Simulation summary

Q: What does transition-state theory with Eckart tunneling on CCSD(T)//ωB97X-D3(BJ) give for the protolytic ligand substitution of RuCl₄(g) with (CH₃)₂NNH₂(g) that produces Ru(CH₃N(CH₃)NH)Cl₃(g) and releases HCl(g) (remark: the same calculation in ωB97M-V missed its lab check on rates; in ωB97M-V at 300 °C it's limited by collisions, so only an upper bound; a ground state's spin is unsure; overstated, as the saddle lies below the reactants; its basis overbinds saddles with such heavy atoms, so the barrier is probably too low)?
A: The base-10 logarithm of the limiting high-pressure rate constant k_∞ in cm³ molecule⁻¹ s⁻¹ at 100 °C is -9.5, the base-10 logarithm of the limiting high-pressure rate constant k_∞ in cm³ molecule⁻¹ s⁻¹ at 200 °C is -9.4, the base-10 logarithm of the limiting high-pressure rate constant k_∞ in cm³ molecule⁻¹ s⁻¹ at 300 °C is -9.4 and the base-10 logarithm of the limiting high-pressure rate constant k_∞ in cm³ molecule⁻¹ s⁻¹ at 400 °C is -9.5.

Q: What does transition-state theory with Eckart tunneling on ωB97M-V//ωB97X-D3(BJ) give for the metathesis reaction WOCl₄ + Ga(CH₃)₃ → WO(CH₃)Cl₃ + Ga(CH₃)₂Cl in the gas phase (remark: not checked against measurements; one step's saddle wasn't found in DFT; overstated, as the saddle lies below the reactants)?
A: The base-10 logarithm of the limiting high-pressure rate constant k_∞ in cm³ molecule⁻¹ s⁻¹ at 100 °C is -15.5, the base-10 logarithm of the limiting high-pressure rate constant k_∞ in cm³ molecule⁻¹ s⁻¹ at 200 °C is -15.5, the base-10 logarithm of the limiting high-pressure rate constant k_∞ in cm³ molecule⁻¹ s⁻¹ at 300 °C is -15.4 and the base-10 logarithm of the limiting high-pressure rate constant k_∞ in cm³ molecule⁻¹ s⁻¹ at 400 °C is -15.3.

Q: What does transition-state theory with Eckart tunneling on ωB97M-V//ωB97X-D3(BJ) give for the gas-phase silylation reaction Co(CH₂CHCH₂)(CO)₃ + Si₂Cl₆ → Co(SiCl₃)(CO)₃ + SiCl₃CH₂CHCH₂ (remark: not checked against measurements; part of the path wasn't followed, so the barrier may be higher)?
A: The base-10 logarithm of the limiting high-pressure rate constant k_∞ in cm³ molecule⁻¹ s⁻¹ at 100 °C is -38.1, the base-10 logarithm of the limiting high-pressure rate constant k_∞ in cm³ molecule⁻¹ s⁻¹ at 200 °C is -33.5, the base-10 logarithm of the limiting high-pressure rate constant k_∞ in cm³ molecule⁻¹ s⁻¹ at 300 °C is -30.4 and the base-10 logarithm of the limiting high-pressure rate constant k_∞ in cm³ molecule⁻¹ s⁻¹ at 400 °C is -28.2.

Q: What does transition-state theory with Eckart tunneling on PBE0-D3(BJ)//ωB97X-D3(BJ) give for the homogeneous gas-phase protolytic reaction between HfH(CH₃O)₃ and H₂ producing HfH₂(CH₃O)₂ and CH₃OH (remark: the same calculation in ωB97M-V missed its lab check on rates)?
A: The base-10 logarithm of the limiting high-pressure rate constant k_∞ in cm³ molecule⁻¹ s⁻¹ at 100 °C is -30.5, the base-10 logarithm of the limiting high-pressure rate constant k_∞ in cm³ molecule⁻¹ s⁻¹ at 200 °C is -25.8, the base-10 logarithm of the limiting high-pressure rate constant k_∞ in cm³ molecule⁻¹ s⁻¹ at 300 °C is -23.2 and the base-10 logarithm of the limiting high-pressure rate constant k_∞ in cm³ molecule⁻¹ s⁻¹ at 400 °C is -21.4.

Q: What does transition-state theory with Eckart tunneling on PW6B95-D3(BJ)//ωB97X-D3(BJ) give for the addition RuO₄(g) + GeH₄(g) → RuO₂(GeH₃O)(OH)(g) (remark: not checked against measurements; may be far slower at low pressure)?
A: The base-10 logarithm of the limiting high-pressure rate constant k_∞ in cm³ molecule⁻¹ s⁻¹ at 100 °C is -15.5, the base-10 logarithm of the limiting high-pressure rate constant k_∞ in cm³ molecule⁻¹ s⁻¹ at 200 °C is -14.8, the base-10 logarithm of the limiting high-pressure rate constant k_∞ in cm³ molecule⁻¹ s⁻¹ at 300 °C is -14.3 and the base-10 logarithm of the limiting high-pressure rate constant k_∞ in cm³ molecule⁻¹ s⁻¹ at 400 °C is -13.9.

Task: estimate the transition-state theory with Eckart tunneling on PW6B95-D3(BJ)//ωB97X-D3(BJ) result for the metathesis reaction NbH₃F₂ + SiH₄ → NbH₄F + SiH₃F in the gas phase (remark: not checked against measurements).
Answer: base-10 logarithm of the limiting high-pressure rate constant k_∞ in cm³ molecule⁻¹ s⁻¹ at 100 °C -24.8, base-10 logarithm of the limiting high-pressure rate constant k_∞ in cm³ molecule⁻¹ s⁻¹ at 200 °C -22.4, base-10 logarithm of the limiting high-pressure rate constant k_∞ in cm³ molecule⁻¹ s⁻¹ at 300 °C -20.8 and base-10 logarithm of the limiting high-pressure rate constant k_∞ in cm³ molecule⁻¹ s⁻¹ at 400 °C -19.7

Q: What does transition-state theory with Eckart tunneling on PW6B95-D3(BJ)//ωB97X-D3(BJ) give for the gas-phase abstraction Ga(CH3)3 + O → Ga(CH2)(CH3)2 + OH (remark: in ωB97M-V at 300 °C it's limited by collisions, so only an upper bound; overstated, as the saddle lies below the reactants; the pair may be trapped as a complex)?
A: The base-10 logarithm of the limiting high-pressure rate constant k_∞ in cm³ molecule⁻¹ s⁻¹ at 100 °C is -9.2, the base-10 logarithm of the limiting high-pressure rate constant k_∞ in cm³ molecule⁻¹ s⁻¹ at 200 °C is -9.2, the base-10 logarithm of the limiting high-pressure rate constant k_∞ in cm³ molecule⁻¹ s⁻¹ at 300 °C is -9.1 and the base-10 logarithm of the limiting high-pressure rate constant k_∞ in cm³ molecule⁻¹ s⁻¹ at 400 °C is -9.1.

Task: estimate the transition-state theory with Eckart tunneling on r2SCAN-D4//ωB97X-D3(BJ) result for the gas-phase protolysis Hf(CH3O)3(OH) + H2O → Hf(CH3O)2(OH)2 + CH3OH (remark: the same calculation in ωB97M-V missed its lab check on rates; overstated, as the saddle lies below the reactants).
Answer: base-10 logarithm of the limiting high-pressure rate constant k_∞ in cm³ molecule⁻¹ s⁻¹ at 100 °C -11.1, base-10 logarithm of the limiting high-pressure rate constant k_∞ in cm³ molecule⁻¹ s⁻¹ at 200 °C -11.6, base-10 logarithm of the limiting high-pressure rate constant k_∞ in cm³ molecule⁻¹ s⁻¹ at 300 °C -11.9 and base-10 logarithm of the limiting high-pressure rate constant k_∞ in cm³ molecule⁻¹ s⁻¹ at 400 °C -12.1

Q: What does transition-state theory with Eckart tunneling on PW6B95-D3(BJ)//ωB97X-D3(BJ) give for the homogeneous gas-phase protolytic reaction between SiF(OH)₃ and H₂O producing Si(OH)₄ and HF (remark: the same calculation in ωB97M-V missed its lab check on rates)?
A: The base-10 logarithm of the limiting high-pressure rate constant k_∞ in cm³ molecule⁻¹ s⁻¹ at 100 °C is -28.1, the base-10 logarithm of the limiting high-pressure rate constant k_∞ in cm³ molecule⁻¹ s⁻¹ at 200 °C is -25.3, the base-10 logarithm of the limiting high-pressure rate constant k_∞ in cm³ molecule⁻¹ s⁻¹ at 300 °C is -23.4 and the base-10 logarithm of the limiting high-pressure rate constant k_∞ in cm³ molecule⁻¹ s⁻¹ at 400 °C is -22.0.

Q: What does transition-state theory with Eckart tunneling on PW6B95-D3(BJ)//ωB97X-D3(BJ) give for the gas-phase abstraction TiCpCl3 + SiCl3 → TiCpCl2 + SiCl4 (remark: not checked against measurements; overstated, as the saddle lies below the reactants)?
A: The base-10 logarithm of the limiting high-pressure rate constant k_∞ in cm³ molecule⁻¹ s⁻¹ at 100 °C is -13.3, the base-10 logarithm of the limiting high-pressure rate constant k_∞ in cm³ molecule⁻¹ s⁻¹ at 200 °C is -14.0, the base-10 logarithm of the limiting high-pressure rate constant k_∞ in cm³ molecule⁻¹ s⁻¹ at 300 °C is -14.5 and the base-10 logarithm of the limiting high-pressure rate constant k_∞ in cm³ molecule⁻¹ s⁻¹ at 400 °C is -14.8.

Q: What does transition-state theory with Eckart tunneling on CCSD(T)//ωB97X-D3(BJ) give for the homogeneous gas-phase protolytic reaction between Al(C₂H₅)I₂ and HI producing AlI₃ and C₂H₆ (remark: the same calculation in ωB97M-V missed its lab check on rates; its basis overbinds saddles with such heavy atoms, so the barrier is probably too low)?
A: The base-10 logarithm of the limiting high-pressure rate constant k_∞ in cm³ molecule⁻¹ s⁻¹ at 100 °C is -16.6, the base-10 logarithm of the limiting high-pressure rate constant k_∞ in cm³ molecule⁻¹ s⁻¹ at 200 °C is -16.1, the base-10 logarithm of the limiting high-pressure rate constant k_∞ in cm³ molecule⁻¹ s⁻¹ at 300 °C is -15.7 and the base-10 logarithm of the limiting high-pressure rate constant k_∞ in cm³ molecule⁻¹ s⁻¹ at 400 °C is -15.4.

Task: estimate the transition-state theory with Eckart tunneling on r2SCAN-D4//ωB97X-D3(BJ) result for the metathesis reaction MoOF₄ + SiH₂I₂ → MoOF₃I + SiH₂FI in the gas phase (remark: not checked against measurements; part of the path wasn't followed, so the barrier may be higher).
Answer: base-10 logarithm of the limiting high-pressure rate constant k_∞ in cm³ molecule⁻¹ s⁻¹ at 100 °C -22.2, base-10 logarithm of the limiting high-pressure rate constant k_∞ in cm³ molecule⁻¹ s⁻¹ at 200 °C -20.7, base-10 logarithm of the limiting high-pressure rate constant k_∞ in cm³ molecule⁻¹ s⁻¹ at 300 °C -19.6 and base-10 logarithm of the limiting high-pressure rate constant k_∞ in cm³ molecule⁻¹ s⁻¹ at 400 °C -18.9

Q: What does transition-state theory with Eckart tunneling on CCSD(T)//ωB97X-D3(BJ) give for the homogeneous gas-phase protolytic reaction between SnCl₄ and PH₃ producing Sn(PH₂)Cl₃ and HCl (remark: the same calculation in ωB97M-V missed its lab check on rates; its basis overbinds saddles with such heavy atoms, so the barrier is probably too low)?
A: The base-10 logarithm of the limiting high-pressure rate constant k_∞ in cm³ molecule⁻¹ s⁻¹ at 100 °C is -29.9, the base-10 logarithm of the limiting high-pressure rate constant k_∞ in cm³ molecule⁻¹ s⁻¹ at 200 °C is -26.3, the base-10 logarithm of the limiting high-pressure rate constant k_∞ in cm³ molecule⁻¹ s⁻¹ at 300 °C is -23.8 and the base-10 logarithm of the limiting high-pressure rate constant k_∞ in cm³ molecule⁻¹ s⁻¹ at 400 °C is -22.1.

Q: What does transition-state theory with Eckart tunneling on PW6B95-D3(BJ)//ωB97X-D3(BJ) give for the gas-phase protolysis Ru(Me-amd)2(CO)2 + HCOOH → Ru(Me-amd)(HCOO)(CO)2 + HMe-amd (HMe-amd: N,N'-dimethylacetamidine, Me-amd: N,N'-dimethylacetamidinate) (remark: the same calculation in ωB97M-V missed its lab check on rates)?
A: The base-10 logarithm of the limiting high-pressure rate constant k_∞ in cm³ molecule⁻¹ s⁻¹ at 100 °C is -18.3, the base-10 logarithm of the limiting high-pressure rate constant k_∞ in cm³ molecule⁻¹ s⁻¹ at 200 °C is -17.7, the base-10 logarithm of the limiting high-pressure rate constant k_∞ in cm³ molecule⁻¹ s⁻¹ at 300 °C is -17.2 and the base-10 logarithm of the limiting high-pressure rate constant k_∞ in cm³ molecule⁻¹ s⁻¹ at 400 °C is -16.8.

Task: estimate the transition-state theory with Eckart tunneling on PW6B95-D3(BJ)//ωB97X-D3(BJ) result for the gas-phase protolysis MoHCp(CO)3 + HCOOH → Mo(HCOO)Cp(CO)3 + H2 (remark: the same calculation in ωB97M-V missed its lab check on rates).
Answer: base-10 logarithm of the limiting high-pressure rate constant k_∞ in cm³ molecule⁻¹ s⁻¹ at 100 °C -37.4, base-10 logarithm of the limiting high-pressure rate constant k_∞ in cm³ molecule⁻¹ s⁻¹ at 200 °C -32.5, base-10 logarithm of the limiting high-pressure rate constant k_∞ in cm³ molecule⁻¹ s⁻¹ at 300 °C -29.3 and base-10 logarithm of the limiting high-pressure rate constant k_∞ in cm³ molecule⁻¹ s⁻¹ at 400 °C -27.0

Q: What does transition-state theory with Eckart tunneling on PBE0-D3(BJ)//ωB97X-D3(BJ) give for SiH(CH₃)₃ + SiF₂ → CH₃SiH(CH₃)SiF₂CH₃ (insertion, gas phase) (remark: the same calculation in ωB97M-V missed its lab check on rates; may be far slower at low pressure)?
A: The base-10 logarithm of the limiting high-pressure rate constant k_∞ in cm³ molecule⁻¹ s⁻¹ at 100 °C is -30.1, the base-10 logarithm of the limiting high-pressure rate constant k_∞ in cm³ molecule⁻¹ s⁻¹ at 200 °C is -26.8, the base-10 logarithm of the limiting high-pressure rate constant k_∞ in cm³ molecule⁻¹ s⁻¹ at 300 °C is -24.7 and the base-10 logarithm of the limiting high-pressure rate constant k_∞ in cm³ molecule⁻¹ s⁻¹ at 400 °C is -23.2.

Q: What does transition-state theory with Eckart tunneling on CCSD(T)//ωB97X-D3(BJ) give for the homogeneous gas-phase protolytic reaction between Ni(CH₂CHCH₂)₂ and HI producing Ni(CH₂CHCH₂)I and CH₃CHCH₂ (remark: the same calculation in ωB97M-V missed its lab check on rates; a large T1 diagnostic; its basis overbinds saddles with such heavy atoms, so the barrier is probably too low)?
A: The base-10 logarithm of the limiting high-pressure rate constant k_∞ in cm³ molecule⁻¹ s⁻¹ at 100 °C is -13.0, the base-10 logarithm of the limiting high-pressure rate constant k_∞ in cm³ molecule⁻¹ s⁻¹ at 200 °C is -13.0, the base-10 logarithm of the limiting high-pressure rate constant k_∞ in cm³ molecule⁻¹ s⁻¹ at 300 °C is -13.0 and the base-10 logarithm of the limiting high-pressure rate constant k_∞ in cm³ molecule⁻¹ s⁻¹ at 400 °C is -12.9.

Task: estimate the transition-state theory with Eckart tunneling on CCSD(T)//ωB97X-D3(BJ) result for the gas-phase protolysis SiCl(CH3)(OCH3)2 + CH3OH → SiCl(OCH3)3 + CH4 (remark: the same calculation in ωB97M-V missed its lab check on rates).
Answer: base-10 logarithm of the limiting high-pressure rate constant k_∞ in cm³ molecule⁻¹ s⁻¹ at 100 °C -37.9, base-10 logarithm of the limiting high-pressure rate constant k_∞ in cm³ molecule⁻¹ s⁻¹ at 200 °C -33.2, base-10 logarithm of the limiting high-pressure rate constant k_∞ in cm³ molecule⁻¹ s⁻¹ at 300 °C -30.1 and base-10 logarithm of the limiting high-pressure rate constant k_∞ in cm³ molecule⁻¹ s⁻¹ at 400 °C -27.9

Q: What does transition-state theory with Eckart tunneling on CCSD(T)//ωB97X-D3(BJ) give for the homogeneous gas-phase protolytic reaction between SiCl₄ and HBr producing SiBrCl₃ and HCl (remark: the same calculation in ωB97M-V missed its lab check on rates; its basis overbinds saddles with such heavy atoms, so the barrier is probably too low)?
A: The base-10 logarithm of the limiting high-pressure rate constant k_∞ in cm³ molecule⁻¹ s⁻¹ at 100 °C is -38.2, the base-10 logarithm of the limiting high-pressure rate constant k_∞ in cm³ molecule⁻¹ s⁻¹ at 200 °C is -32.8, the base-10 logarithm of the limiting high-pressure rate constant k_∞ in cm³ molecule⁻¹ s⁻¹ at 300 °C is -29.3 and the base-10 logarithm of the limiting high-pressure rate constant k_∞ in cm³ molecule⁻¹ s⁻¹ at 400 °C is -26.7.

Q: What does transition-state theory with Eckart tunneling on PBE0-D3(BJ)//ωB97X-D3(BJ) give for the gas-phase protolysis NbH3Cp2 + CH3OH → NbH3(CH3O)Cp + CpH (remark: the same calculation in ωB97M-V missed its lab check on rates)?
A: The base-10 logarithm of the limiting high-pressure rate constant k_∞ in cm³ molecule⁻¹ s⁻¹ at 100 °C is -33.6, the base-10 logarithm of the limiting high-pressure rate constant k_∞ in cm³ molecule⁻¹ s⁻¹ at 200 °C is -29.4, the base-10 logarithm of the limiting high-pressure rate constant k_∞ in cm³ molecule⁻¹ s⁻¹ at 300 °C is -26.7 and the base-10 logarithm of the limiting high-pressure rate constant k_∞ in cm³ molecule⁻¹ s⁻¹ at 400 °C is -24.7.

Q: What does transition-state theory with Eckart tunneling on PBE0-D3(BJ)//ωB97X-D3(BJ) give for the homogeneous gas-phase protolytic reaction between Ta(CH₃)₃Cl₂ and CH₃OH producing Ta(CH₃O)(CH₃)₂Cl₂ and CH₄ (remark: the same calculation in ωB97M-V missed its lab check on rates)?
A: The base-10 logarithm of the limiting high-pressure rate constant k_∞ in cm³ molecule⁻¹ s⁻¹ at 100 °C is -18.9, the base-10 logarithm of the limiting high-pressure rate constant k_∞ in cm³ molecule⁻¹ s⁻¹ at 200 °C is -18.1, the base-10 logarithm of the limiting high-pressure rate constant k_∞ in cm³ molecule⁻¹ s⁻¹ at 300 °C is -17.5 and the base-10 logarithm of the limiting high-pressure rate constant k_∞ in cm³ molecule⁻¹ s⁻¹ at 400 °C is -17.0.

Task: estimate the transition-state theory with Eckart tunneling on CCSD(T)//ωB97X-D3(BJ) result for the homogeneous gas-phase protolytic reaction between Al(C₂H₅)₃ and HBr producing Al(C₂H₅)₂Br and C₂H₆ (remark: the same calculation in ωB97M-V missed its lab check on rates; overstated, as the saddle lies below the reactants; its basis overbinds saddles with such heavy atoms, so the barrier is probably too low).
Answer: base-10 logarithm of the limiting high-pressure rate constant k_∞ in cm³ molecule⁻¹ s⁻¹ at 100 °C -12.9, base-10 logarithm of the limiting high-pressure rate constant k_∞ in cm³ molecule⁻¹ s⁻¹ at 200 °C -13.0, base-10 logarithm of the limiting high-pressure rate constant k_∞ in cm³ molecule⁻¹ s⁻¹ at 300 °C -13.0 and base-10 logarithm of the limiting high-pressure rate constant k_∞ in cm³ molecule⁻¹ s⁻¹ at 400 °C -13.0

Q: What does transition-state theory with Eckart tunneling on PBE0-D3(BJ)//ωB97X-D3(BJ) give for the gas-phase oxidative addition Pt(CH3)2(cod) + CH3CH2I → Pt(C2H5)(CH3)2(cod)I (cod: 1,5-cyclooctadiene) (remark: the same calculation in ωB97M-V missed its lab check on rates; may be far slower at low pressure; backside and radical paths weren't searched)?
A: The base-10 logarithm of the limiting high-pressure rate constant k_∞ in cm³ molecule⁻¹ s⁻¹ at 100 °C is -36.4, the base-10 logarithm of the limiting high-pressure rate constant k_∞ in cm³ molecule⁻¹ s⁻¹ at 200 °C is -31.9, the base-10 logarithm of the limiting high-pressure rate constant k_∞ in cm³ molecule⁻¹ s⁻¹ at 300 °C is -29.0 and the base-10 logarithm of the limiting high-pressure rate constant k_∞ in cm³ molecule⁻¹ s⁻¹ at 400 °C is -26.9.

Task: estimate the transition-state theory with Eckart tunneling on PBE0-D3(BJ)//ωB97X-D3(BJ) result for the gas-phase reaction WOF₄ + CH₃CH(CH₃)OH → WO(CH₃CH(CH₃)O)F₃ + HF (remark: the same calculation in ωB97M-V missed its lab check on rates; overstated, as the saddle lies below the reactants).
Answer: base-10 logarithm of the limiting high-pressure rate constant k_∞ in cm³ molecule⁻¹ s⁻¹ at 100 °C -14.2, base-10 logarithm of the limiting high-pressure rate constant k_∞ in cm³ molecule⁻¹ s⁻¹ at 200 °C -14.4, base-10 logarithm of the limiting high-pressure rate constant k_∞ in cm³ molecule⁻¹ s⁻¹ at 300 °C -14.5 and base-10 logarithm of the limiting high-pressure rate constant k_∞ in cm³ molecule⁻¹ s⁻¹ at 400 °C -14.6

Q: What does transition-state theory with Eckart tunneling on PBE0-D3(BJ)//ωB97X-D3(BJ) give for the homogeneous gas-phase protolytic reaction between SiBr₄ and CH₃C(O)OH producing SiBr₃OC(CH₃)(O) and HBr (remark: the same calculation in ωB97M-V missed its lab check on rates; part of the path wasn't followed, so the barrier may be higher)?
A: The base-10 logarithm of the limiting high-pressure rate constant k_∞ in cm³ molecule⁻¹ s⁻¹ at 100 °C is -22.3, the base-10 logarithm of the limiting high-pressure rate constant k_∞ in cm³ molecule⁻¹ s⁻¹ at 200 °C is -20.8, the base-10 logarithm of the limiting high-pressure rate constant k_∞ in cm³ molecule⁻¹ s⁻¹ at 300 °C is -19.8 and the base-10 logarithm of the limiting high-pressure rate constant k_∞ in cm³ molecule⁻¹ s⁻¹ at 400 °C is -19.0.

Task: estimate the transition-state theory with Eckart tunneling on CCSD(T)//ωB97X-D3(BJ) result for the gas-phase ligand exchange TaH3I2 + SiH4 → TaH4I + SiH3I (remark: not checked against measurements; its basis overbinds saddles with such heavy atoms, so the barrier is probably too low).
Answer: base-10 logarithm of the limiting high-pressure rate constant k_∞ in cm³ molecule⁻¹ s⁻¹ at 100 °C -27.4, base-10 logarithm of the limiting high-pressure rate constant k_∞ in cm³ molecule⁻¹ s⁻¹ at 200 °C -23.4, base-10 logarithm of the limiting high-pressure rate constant k_∞ in cm³ molecule⁻¹ s⁻¹ at 300 °C -20.7 and base-10 logarithm of the limiting high-pressure rate constant k_∞ in cm³ molecule⁻¹ s⁻¹ at 400 °C -19.2

Q: What does transition-state theory with Eckart tunneling on ωB97M-V//ωB97X-D3(BJ) give for the gas-phase ligand exchange Si(CH3)2(OCH3)2 + Al(CH3)3 → Si(CH3)3(OCH3) + Al(CH3O)(CH3)2 (remark: not checked against measurements)?
A: The base-10 logarithm of the limiting high-pressure rate constant k_∞ in cm³ molecule⁻¹ s⁻¹ at 100 °C is -22.7, the base-10 logarithm of the limiting high-pressure rate constant k_∞ in cm³ molecule⁻¹ s⁻¹ at 200 °C is -21.4, the base-10 logarithm of the limiting high-pressure rate constant k_∞ in cm³ molecule⁻¹ s⁻¹ at 300 °C is -20.5 and the base-10 logarithm of the limiting high-pressure rate constant k_∞ in cm³ molecule⁻¹ s⁻¹ at 400 °C is -19.8.

Q: What does transition-state theory with Eckart tunneling on CCSD(T)//ωB97X-D3(BJ) give for the homogeneous gas-phase protolytic reaction between WF₆ and CH₃CH₂OH producing W(CH₃CH₂O)F₅ and HF (remark: the same calculation in ωB97M-V missed its lab check on rates; its basis overbinds saddles with such heavy atoms, so the barrier is probably too low)?
A: The base-10 logarithm of the limiting high-pressure rate constant k_∞ in cm³ molecule⁻¹ s⁻¹ at 100 °C is -21.2, the base-10 logarithm of the limiting high-pressure rate constant k_∞ in cm³ molecule⁻¹ s⁻¹ at 200 °C is -19.8, the base-10 logarithm of the limiting high-pressure rate constant k_∞ in cm³ molecule⁻¹ s⁻¹ at 300 °C is -18.9 and the base-10 logarithm of the limiting high-pressure rate constant k_∞ in cm³ molecule⁻¹ s⁻¹ at 400 °C is -18.2.

Q: What does transition-state theory with Eckart tunneling on PBE0-D3(BJ)//ωB97X-D3(BJ) give for the gas-phase reaction Hf(CH3O)(MeCp)2(CH3) + HOSiH2OSiH2OH → Hf(OSiH2OSiH2OH)(CH3O)(MeCp)2 + CH4 (path: direct proton transfer from the second OH; second reactant: a molecular model of a pair of neighbouring silanols; surface modeled: silica) (remark: not checked against measurements; overstated, as the saddle lies below the reactants)?
A: The base-10 logarithm of the limiting high-pressure rate constant k_∞ in cm³ molecule⁻¹ s⁻¹ at 100 °C is -18.9, the base-10 logarithm of the limiting high-pressure rate constant k_∞ in cm³ molecule⁻¹ s⁻¹ at 200 °C is -18.8, the base-10 logarithm of the limiting high-pressure rate constant k_∞ in cm³ molecule⁻¹ s⁻¹ at 300 °C is -18.7 and the base-10 logarithm of the limiting high-pressure rate constant k_∞ in cm³ molecule⁻¹ s⁻¹ at 400 °C is -18.6.

Q: What does transition-state theory with Eckart tunneling on r2SCAN-D4//ωB97X-D3(BJ) give for the gas-phase oxidative addition of CH₄ to the acetylacetonate complex Rh(C₂H₄)₂(acac), yielding RhH(C₂H₄)₂(acac)(CH₃) (acac: acetylacetonate) (remark: the same calculation in ωB97M-V missed its lab check on rates; may be far slower at low pressure)?
A: The base-10 logarithm of the limiting high-pressure rate constant k_∞ in cm³ molecule⁻¹ s⁻¹ at 100 °C is -32.7, the base-10 logarithm of the limiting high-pressure rate constant k_∞ in cm³ molecule⁻¹ s⁻¹ at 200 °C is -28.4, the base-10 logarithm of the limiting high-pressure rate constant k_∞ in cm³ molecule⁻¹ s⁻¹ at 300 °C is -25.6 and the base-10 logarithm of the limiting high-pressure rate constant k_∞ in cm³ molecule⁻¹ s⁻¹ at 400 °C is -23.5.

Task: estimate the transition-state theory with Eckart tunneling on ωB97M-V//ωB97X-D3(BJ) result for the gas-phase abstraction SiH(CH3)3 + Cl → SiH(CH2)(CH3)2 + HCl.
Answer: base-10 logarithm of the limiting high-pressure rate constant k_∞ in cm³ molecule⁻¹ s⁻¹ at 100 °C -10.3, base-10 logarithm of the limiting high-pressure rate constant k_∞ in cm³ molecule⁻¹ s⁻¹ at 200 °C -10.5, base-10 logarithm of the limiting high-pressure rate constant k_∞ in cm³ molecule⁻¹ s⁻¹ at 300 °C -10.7 and base-10 logarithm of the limiting high-pressure rate constant k_∞ in cm³ molecule⁻¹ s⁻¹ at 400 °C -10.7

Q: What does transition-state theory with Eckart tunneling on r2SCAN-D4//ωB97X-D3(BJ) give for the homogeneous gas-phase protolytic reaction between SiHI(CH₃)₂ and HI producing SiHI₂CH₃ and CH₄ (remark: the same calculation in ωB97M-V missed its lab check on rates)?
A: The base-10 logarithm of the limiting high-pressure rate constant k_∞ in cm³ molecule⁻¹ s⁻¹ at 100 °C is -33.3, the base-10 logarithm of the limiting high-pressure rate constant k_∞ in cm³ molecule⁻¹ s⁻¹ at 200 °C is -29.1, the base-10 logarithm of the limiting high-pressure rate constant k_∞ in cm³ molecule⁻¹ s⁻¹ at 300 °C is -26.4 and the base-10 logarithm of the limiting high-pressure rate constant k_∞ in cm³ molecule⁻¹ s⁻¹ at 400 °C is -24.4.